According to r2SCAN+U+rVV10, orthorhombic Ca3Cu8O11 (space group Pmmn) has a largest atomic magnetic moment of 0.65 Bohr magnetons, a magnetization of 0.00 T and a ferromagnetic stabilization energy relative to the lowest competing magnetic order of -131 meV per magnetic atom.